Calculated properties

Formula  Symmetry  System  Method  Remark  Result
Cl adsorbed on clean Pd(110), coverage 2.3 nm⁻²  -  0.86 nm² cell  r2SCAN+rVV10  its electronic state is in doubt; r2SCAN+rVV10's magnetism here may be an artefact  ⟨q_Bader⟩ before modification, surface Pd sites taking up 1 added Cl -0.02 e; mean Bader charge of surface Pd bonded to 1 added Cl, after modification 0.12 e; average initial length of the Pd–Pd back bonds left unbroken by the modification, for surface Pd atoms that bond to 1 added Cl 2.707 angstrom; final mean length of surviving Pd–Pd back bonds at surface Pd coordinated by 1 added Cl 2.741 angstrom
H-saturated Ge(100)-2×1 (two H per dimer, one on each Ge)  -  band of the torsion of CH3 bonded to N (4 modes per cell) at the reacting site after the step Ge-H* + Hf(NEtMe)4 → Ge-Hf(NEtMe)3* + HNEtMe, 1.3 nm² cell  r2SCAN+rVV10  not checked against measurements; this method's intensities are noisy on Si and Ge, and weak ones by twofold or more; the product may have lower forms  out-of-plane IR intensity per cell 5.7 km/mol
Rh(CH2CHCH2)(CO)* dissociation into Rh(CH2CHCH2)* and CO* on Rh(211)  -  -  RPBE//rev-vdW-DF2  the saddle is mainly another motion than the bond's breaking  barrier height from the adsorbed reactant to the transition state 0.48 eV
vanadium disilicide  P6_222  0.2 at.% excess V  r2SCAN + dilute-defect thermodynamics  this method missed its lab check on diffusion in compounds; a lower path may exist; uses lower magnetic states in which it wasn't relaxed  Q_eff (V vacancy, ∥ c, 300 °C), formation plus migration 8.23 eV; Q_eff ∥ c (300 °C, Si antisite-vacancy pair, formation + migration) 13.28 eV
gaseous FeOBr2  -  name: dibromooxoiron  PBE0-D3(BJ)//ωB97X-D3(BJ)  not checked against measurements  ionization energy without geometry relaxation 10.25 eV; first adiabatic ionization energy (cation relaxes to a rearranged structure) 9.45 eV; vertical electron affinity (VEA) 3.47 eV; EA_ad 4.05 eV; anion VDE 4.38 eV
the Ni vacancy on Al/Ni-terminated CsCl-type NiAl(211)  -  ideal cut  r2SCAN  not checked against measurements  hTST prefactor for jumps in the [01-1] direction 16 THz; magnitude of the imaginary frequency at the saddle point, along [01-1] 2.3 THz
gas-phase reaction GeMe3(OtBu) → GeMe3 + OtBu  -  -  PBE0-D3(BJ)  -  Ge-O bond length to the leaving ligand in the reactant 1.789 angstrom; total Wiberg-Mayer bond index to the leaving ligand 0.77; relaxed force constant of the cleaved bond, before cleavage 344 N/m; Bader charge of the leaving ligand in the reactant -0.66 e; vertical bond dissociation energy, electronic energy only 389 kJ mol⁻¹
Ru_Al at the Σ3 (111)[1-10] STGB in CsCl-type IrAl  -  one solute atom per 0.62 nm²  r2SCAN  not checked against measurements; the fracture surfaces are metastable  ΔW_sep per solute atom (Rice-Wang), solute at the most stable site of either fracture surface, negative for embrittlement 0.15 eV; W_sep(segregated) − W_sep(clean), solute at the lowest-energy site on either fracture surface 0.04 J m⁻²; ΔE_seg,surf vs substitutional site in bulk IrAl, most stable site on either fracture surface, negative if bound -1.38 eV
pyridine adsorbed on fluorinated bixbyite Y2O3(111), with 3.1 bridging F per nm²  -  coverage 0.52 per nm², intact  r2SCAN+rVV10  -  Bader net charge on the adsorbed molecule or its fragments 0.01 e; vacuum level shift upon adsorption -0.32 eV
interstitially incorporated Cu in amorphous Ge2As3Se5  -  Fermi level at mid-gap  r2SCAN  not checked against measurements; a learned potential made the glass; the guest binds to a flaw of the glass in some cells  minimum-energy charge state q 1 e
wurtzite AlN with B on 8.33% of the cation sites  -  stress-free, one quasi-random Al44B4N48 cell  HSE06  this method missed its lab check  computed E_gap (counting any defect levels) 5.68 eV
one Bi atom on a free-standing octahedral (1T) SnS2 monolayer missing one S atom from the upper face and a nearest S atom from the lower face  -  at the transition state for passing through  r2SCAN+rVV10  -  atom–sheet distance, measured from the sheet's mid-plane 0.38 angstrom; Bader charge of Bi 0.42 e; minimum Bi–Sn distance 2.87 angstrom; energy required to deform the sheet 2.74 eV
amorphous WO3 slab with a surface OH density of 4.1 per nm², modeling the native oxide on tungsten  -  reaction O-H* + MoOCl4 → O-MoCl4(OH)*, 1.46 nm² cell, gas at 10 Pa  transition-state theory on ωB97M-V//r2SCAN+rVV10  r2SCAN+rVV10 missed its lab check on sticking probabilities; one patch of a glass that a learned potential made; other bonds change too; the product can fall back, so it assumes a further step that takes 1 s; the saddle may be that of another motion; with estimated vibrations  log10 of the net turnover frequency in s⁻¹ at 150 °C, neglecting competing reactions -14.7; log10 of the net turnover frequency in s⁻¹ at 250 °C, neglecting competing reactions -14.6; log10 of the net turnover frequency in s⁻¹ at 350 °C, neglecting competing reactions -14.6; log10 of the net turnover frequency in s⁻¹ at 450 °C, neglecting competing reactions -14.5
α-cristobalite SiO2(101) with 4.9 single silanols per nm²  -  band of the O-H stretch of OH bonded to Hf (the highest in wavenumber of 3 such; one mode per cell) at the reacting site before the step Hf-O-H* + HfCl4 → Hf-O-HfCl3* + HCl (earlier: HfCl4 binds at O-H and loses Cl as HCl, then H2O replaces the grafted group's Cl with OH, releasing HCl (three times)), 1.6 nm² cell  r2SCAN+rVV10  such values missed their lab check in r2SCAN+rVV10  harm. freq. 3928 cm-1; anharmonicity-corrected wavenumber (Morse model) 3743 cm-1; harmonic vibrational frequency upon H-to-D isotopic substitution 2864 cm-1
gaseous Nb(NH2)2⁻  -  triplet, anion of: diamidoniobium  B2GP-PLYP-D3(BJ)//ωB97X-D3(BJ)  spin-contaminated  electronic energy difference E(quintet) − E(triplet) 0.21 eV
amorphous oxide of In and Ga in the atomic ratio 1:2  -  O atom (bonded to 2 In and 1 Ga; to 2 In and 2 Ga without the defect; 1.49 Å from the defect) at an O vacancy (charge +2; the missing O was bonded to 1 In and 2 Ga; nearest metals In at 1.9 Å, Ga at 2.0 Å, Ga at 2.1 Å, In at 3.3 Å and In at 3.4 Å)  r2SCAN  not checked against measurements; a learned potential made the glass; includes a lasting rearrangement of the glass; without the cell's charged background, about 0.2 eV higher per unit of positive charge; with the core hole its sign may differ  O 1s binding energy shift in the initial-state approximation, relative to the O mean in the pristine film 0.27 eV; initial-state O 1s core-level binding energy shift relative to the same atom in the defect-free structure 0.13 eV
the gas-phase reaction AlH2Br → AlH + HBr  -  -  transition-state theory on ωB97M-V//PBE0-D3(BJ) with Lindemann falloff  this method missed its lab check on main-group rates  common logarithm of the gas-phase rate coefficient in s⁻¹ at 300 °C, N2 pressure 100 Pa -14.2
aqueous conversion of [Sc(HO2)(H2O)5]²⁺ (distorted pentagonal bipyramidal, singlet, ligand bound by 1 O and 1 OH, protonated at coordinated O) to [Sc(HO2)(H2O)6]²⁺ (dodecahedral, singlet, ligand bound by 1 O and 1 OH, protonated at coordinated O)  -  balanced by liquid water; ligand, in any protonation state: peroxide  LC-ωPBE-D3(BJ)/SMD//B3LYP-D4 with no outer waters  not checked against measurements  ΔG° at 25 °C 21.0 kJ mol⁻¹
the aqueous reaction H2O2 + [Si(OH)(BH3)(SiH3)2]⁻ → H2O + [Si(OH)(BH3)(SiH3)(OSiH3)]⁻  -  undissociated molecules at 1 mol/L in pure water, no explicit solvent  LC-ωPBE-D3(BJ)/SMD//B3LYP-D4  checked against only a few measurements  change in Gibbs energy on reaction at 25 °C -511.2 kJ mol⁻¹
polar o-phase of Hf0.5Zr0.5O2 (Pca2_1) with Sn substituting 6.25% of the cations and 1.56% of the O sites left vacant without charge compensation  -  stress-free, one quasi-random Hf15Zr15Sn2O63 cell  PBEsol  not checked against measurements  lattice parameter a 5.256 angstrom; lattice constant b 5.026 angstrom; cell parameter c 5.068 angstrom
the gas-phase dissociative ionization e⁻ + Ir(thd)(CO)2 → Ir(CO)2 + thd⁺ (rearranged) + 2 e⁻  -  thd: 2,2,6,6-tetramethyl-3,5-heptanedionato  r2SCAN-D4//ωB97X-D3(BJ)  not checked against measurements  thermodynamic threshold energy at 0 K 10.87 eV
zinc-blende SiGe  F-43m  interstitial Co (Co_i), an ordered alloy, net spin 2 μB at charge +1 and 3 μB at charge 0  HISS  such values missed their lab check  structural relaxation energy of the q = +1 state from the atomic positions of the q = 0 state 0.01 eV; Huang–Rhys S of the final charge state +1 after a vertical transition at the geometry of charge state 0 0.34; effective mode energy in charge state +1, one-dimensional +1/0 configuration coordinate 33 meV; structural relaxation energy of the q = 0 state from the atomic positions of the q = +1 state 0.01 eV; Huang–Rhys S of the final charge state 0 after a vertical transition at the geometry of charge state +1 0.33; effective mode energy in charge state 0, one-dimensional +1/0 configuration coordinate 32 meV
Al-terminated θ-CuAl2(110) / 7 atomic planes of N-terminated rock-salt TaN(111) / Al-terminated θ-CuAl2(110) junction  -  listed from the bottom up, matched at 3:7:3 surface cells, strained by up to 2.1%, each crystal's close-packed rows turned from the last one's by 17° then 17°  RPBE  the same calculation in r2SCAN missed its lab check; an idealized interface  W_ad between TaN and the overlying CuAl2 0.43 J m⁻²
O on Sb's site in free-standing monolayer antimonene (buckled honeycomb)  -  -  rev-vdW-DF2  such values missed their lab check  charge-state transition level (1+/0) referenced to the VBM -0.10 eV; donor ionization energy (1+/0) 1.32 eV; vacuum-aligned ε(+1/0) -5.06 eV; acceptor ionization energy (0/1-) 0.91 eV; charge-state transition level (0/1-) under the CBM 0.31 eV; vacuum-aligned ε(0/-1) -4.04 eV